Within r2SCAN, ZnS [P63mc] (hexagonal wurtzite, tensile loading parallel to [2-1-10], cell otherwise free to deform) is found to have a shortest Zn–S bond length at peak stress among bonds present in the unstrained crystal of 2.3 Å and a d_max(Zn–S) at peak stress over pairs that are neighbors at zero strain of 2.58 Å. an Ca atom inserted into amorphous La2Si2O7 (in the +2 charge state, mean over the most stable site of each cell) was studied in r2SCAN (remark: this method missed its lab check; a learned potential made the glass), where its nearest-neighbour distance from Ca equals 2.33 Å.